Calculated properties

Compound; Space group; Theory; Result
Y3Pd4Zn7 intermetallic; C2/m, monoclinic; DFT (r2SCAN); "electrons per atom (filled shells, Y 4d) 2.3; band centre from the Fermi level (filled shells, Y 4d) -2.41 eV; electrons per atom (filled shells, Pd 4d) 9.5; band centre from the Fermi level (filled shells, Pd 4d) -3.38 eV; electrons per atom (filled shells, Zn 3d) 10; band centre from the Fermi level (filled shells, Zn 3d) -7.41 eV"
strontium palladium arsenide SrPd3As2; C2/m, monoclinic; DFT (r2SCAN); "electrons per atom (filled shells, Pd 4d) 9.3; band centre from the Fermi level (filled shells, Pd 4d) -3.22 eV; electrons per atom (filled shells, As 4s) 1.7; band centre from the Fermi level (filled shells, As 4s) -11.66 eV; electrons per atom (filled shells, As 4p) 3.8; band centre from the Fermi level (filled shells, As 4p) -3.93 eV"
K2SiO2(OH)2·5H2O; P2_1, monoclinic; r²SCAN+rVV10; "electrons per atom (filled shells, K 3p) 6.0; band centre from the valence band top (filled shells, K 3p) -10.91 eV; electrons per atom (filled shells, H 1s) 0.4; band centre from the valence band top (filled shells, H 1s) -6.43 eV; electrons per atom (filled shells, Si 3p) 0.9; band centre from the valence band top (filled shells, Si 3p) -3.80 eV"
Ca3LuTi4O12; Pm; r²SCAN+U; "electrons per atom (filled shells, O 2p) 5.1; band centre from the Fermi level (filled shells, O 2p) -5.43 eV"